Computed values

When a substitutional Ru impurity at the Ge site in argutite (GeO$_{2}$) (spin magnetic moments of 2 and 1 μB in charge states 0 and -1, respectively) is calculated with HSE06 (remark: such values missed their lab check), the Franck–Condon shift d$_{FC}$ in charge state 0, from the geometry of charge state -1 is 0.74 eV, the S$_{HR}$ in charge state 0, from the geometry of charge state -1 is 9.2, the effective harmonic phonon energy of the q = 0 potential energy curve in the 0/-1 configuration coordinate diagram is 75 meV, the Franck–Condon shift d$_{FC}$ in charge state -1, from the geometry of charge state 0 is 0.74 eV, the S$_{HR}$ in charge state -1, from the geometry of charge state 0 is 9.2 and the effective harmonic phonon energy of the q = -1 potential energy curve in the 0/-1 configuration coordinate diagram is 74 meV.

When a C atom (in C3H6O; bonded to O and 2 C, and to O of the surface) of reacted acetone (turned into C3H7O2 (with OH from the slab, on Ti)) on hydroxylated anatase TiO2(001), with 4.7 terminal OH per nm² (coverage 0.78 per nm²) is calculated with r2SCAN+rVV10 (remark: the real surface's full reconstruction is left out; other products may be lower), the C-O bond distance is 1.43 Å, the min. C-C bond distance is 1.51 Å, the longest C–C bond is 1.52 Å, the interatomic distance of the C-O bond (adsorbate to substrate) is 1.42 Å and the height along the surface normal, measured from the adsorbate-free slab's topmost heavy atom is 1.4 Å.

We ran DD-PBE0 on HSE06 geometries on a complex of a substitutional Sc impurity at the Zr site and a substitutional Y impurity at the Zr site in monoclinic ZrO$_{2}$ (charge -1, spin 1/2, about C1 symmetry, nucleus: Zr with 7 O at 2.06 to 2.29 Å, 4.88 Å from the atom with the most spin) (remark: this charge is never the stable one; the isotropic part is numerically unsure by about 3 MHz; the isotropic part lacks core polarization) and found that its isotropic hyperfine parameter a for zirconium-91 is -0.93 MHz.

We ran rev-vdW-DF2 on the reaction Ti(CH3)2Cp2* → Ti(CH3)Cp2* + CH3* on Si-terminated C54-TiSi2(111) precovered with 17.6 Ti per nm² (lateral cell area: 1.82 nm²) (remark: this method missed its lab check on clean surfaces' barriers; the program warned about an electronic state; it may split as it lands; a lower path, on which other bonds change too, may exist; only an estimate, as no saddle converged) and found that its energy barrier for the surface reaction from the adsorbed initial state is 0.47 eV.

We ran HSE06 on Mg on Al's site next to N on O's site in θ-Al2O3 in C2/m (in its lowest form at each charge) (remark: the pair may not be bound; not checked against measurements) and found that its (-1/0) level relative to the valence band maximum is 1.93 eV, its pressure coefficient of ε(0/-1) − E$_{V}$ is -3 meV/GPa and its ∂(E$_{CBM}$ − ε(0/-1))/∂P is 48 meV/GPa.

We ran harmonic transition-state theory on rev-vdW-DF2 on the reaction TaHCp2* → TaCp2* + H* on N-terminated ε-TaN(10-11) (remark: this method missed its lab check on barriers; an adsorbate's ring lies on the surface, and has nearly left its metal) and found that its 200 °C forward rate constant, log10(k/s⁻¹) is 8.8, its 300 °C forward rate constant, log10(k/s⁻¹) is 9.6 and its 400 °C forward rate constant, log10(k/s⁻¹) is 10.2.

When a Si atom (bonded to 1 O at 1.72 Å and 2 Si at 2.40 to 2.42 Å; 2.1 Å from the defect's centre; 0.3 Å into the Si from the interface) at an O vacancy with added 2 H (charge +2; 1.4 Å into the amorphous HfO2 from the interface) in a stack of Si(001)–HfO$_{2}$ interface is calculated with PBEsol ΔSCF on HSE06 geometries (remark: atoms' shifts narrowly missed their lab check; one small model of the interface; the passivant doesn't stay bonded at the defect; the frozen core made Si's shifts 12% too large in test molecules), the defect-induced shift in the Si 2p binding energy of the same atom is -0.49 eV, the initial-state component of the Si 2p CLS vs. the same atom in the defect-free cell is -0.04 eV and the final-state contribution to the Si 2p core-level shift relative to the same atom without the defect is -0.45 eV.

We ran HSE06 ΔSCF on r2SCAN+rVV10 geometries on a C atom (in C2H6N; bonded to 3 H and N; one of 2 alike) of the adsorbed product of the step ZrCp(NMe2)3 → Zr(C5H5)(NMe2)2* + NMe2* on unpassivated germanium (100) in the p(2×2) tilted-dimer structure (coverage 0.78 × 10¹⁴ cm⁻²) (remark: not checked against measurements; the product may have lower forms) and found that its C 1s core-level shift relative to C bonded to 3 H and N in gas-phase ZrCp(NMe2)3 is -0.91 eV.

When an O atom (in CO; bonded to C) of the adsorbed product of the step CoCp(CO)2 → Co(C5H5)(CO)* + CO* on clean Cu(111) surface (coverage 1.14 × 10¹⁴ cm⁻²) is calculated with r2SCAN ΔSCF on r2SCAN+rVV10 geometries (remark: its lab check passed, but had no case like this; not fully relaxed in its magnetic state; the product may have lower forms), the O 1s BE (vs. E$_{F}$, one-point calibration to experiment) is 531.40 eV.

We ran r2SCAN on r2SCAN+rVV10 geometries on an O atom (in CH3O; bonded to C, and to 3 Ru of the surface) of the adsorbed product of the step MeOH → OMe* + H* (MeOH dissociates at a bond to H) on O-precovered Ru(0001) (0.25 ML, hcp sites, 2×2) (coverage 0.99 × 10¹⁴ cm⁻²) (remark: the product may have lower forms) and found that its ground-state q$_{Bader}$(O) is -1.04 e, its Bader charge on core-ionised O, counting the hole's positive charge is -0.70 e and its change in adsorbate Bader electron population from the ground state to the core-hole state (overestimates electron transfer) is 0.56.

When gaseous C6H6 (name: benzene) is calculated with G0W0@ωB97X-D3(BJ)//ωB97X-D3(BJ) (remark: not checked against measurements), the binding energy of occupied level 9, counted from the highest, with levels of like energy grouped is 23.6 eV and the binding energy of occupied level 10, counted from the highest, with levels of like energy grouped is 26.5 eV.

When Ca on Hf's site next to interstitial H in monoclinic HfO2 in P21/c (net spin 1 μB at charge +2 and 0 μB at charge +1) is calculated with HISS (remark: the same atoms are lower as another defect; from an extrapolated curve; such values missed their lab check), the Franck–Condon shift d$_{FC}$ in charge state +2, from the geometry of charge state +1 is 1.35 eV and the S$_{HR}$ in charge state +2, from the geometry of charge state +1 is 43.

When aqueous hydrolysis of the Si–O bond in the Al silicate model cluster Si(OH)$_{3}$-OAl(OH)$_{2}$(H$_{2}$O) with the assistance of H$_{3}$PO$_{4}$ (with 3 extra explicit water molecules and 1 M etchant, via an associative route) is calculated with ωB97M-V/SMD//B3LYP-D4 (remark: this method missed its lab check; includes the metal's uptake of water; the metal may hold too few waters; forms with a further bridge, which can be much lower, were left out), the Gibbs free energy of the reactant complex relative to the separated reactants at 25 °C is -29.3 kJ/mol, the free energy of TS1 (Si–O formation with H transfer) relative to the isolated reactants at 25 °C is 36.5 kJ/mol, the free energy of intermediate 1 (adduct) at 25 °C with respect to the separated reactants is 30.5 kJ/mol, the Gibbs free energy of the second transition state (H transfer) relative to the separated reactants at 25 °C is 54.7 kJ/mol, the G$_{rel}$ of intermediate 2 (adduct, 25 °C, reference: reactants at infinite separation) is 19.7 kJ/mol and the ΔG‡ for Si-O bond cleavage via TS3 measured from the separated reactants at 25 °C is 28.2 kJ/mol.

We ran RPBE//rev-vdW-DF2 on the reaction Ru(chd)(CO)3* → Ru(CO)3* + chd* on Al-terminated RuAl(100) precovered with 1.2 chd per nm² (1.61 nm² cell, chd: 1,3-cyclohexadiene) (remark: a lower path may have been missed; any barrier to entering the layer is left out; DFT didn't follow the whole path) and found that its saddle-point energy with respect to the gaseous reactant is 1.15 eV.

We ran r2SCAN+rVV10//rev-vdW-DF2 on the surface reaction NH$_{3}$(ads) → NH$_{2}$(ads) + H(ads) on Ir(211) precovered with 1.6 ethylcyclopentadienyl groups per nm² (lateral cell area: 1.82 nm²) (remark: not checked against measurements) and found that its ΔE$_{rxn}$ (species adsorbed separately) is -0.86 eV.

When the elementary step SiF$_{2}$N(CH$_{3}$)$_{2}$* → N(CH$_{3}$)$_{2}$* + SiF$_{2}$* over Mo/Si-terminated MoSi$_{2}$(110) (tetragonal phase) is calculated with RPBE//rev-vdW-DF2, the energy barrier for the surface reaction from the adsorbed initial state is 0.98 eV.